| Compound | Space group | Functional | Density of states within about 0.2 eV of the Fermi energy [states/eV per atom] | Mean Fermi velocity ⟨vF⟩ [10⁵ m/s] | c11 [GPa] | c12 [GPa] | c44 [GPa] |
|---|---|---|---|---|---|---|---|
| AuIn₂Ir | Fm3̄m, #225 | BEEF-vdW | 0.468 | 7.609 | 108.7 | 113.9 | 30.39 |